DFT results

Zn2In2O5 [P6_3/mmc]
functional: r²SCAN
highest polar longitudinal frequency: 730 cm-1

petalite (LiAlSi4O10)
functional: r²SCAN
remark: without LO-TO splitting
highest zone-center phonon frequency: 1212 cm-1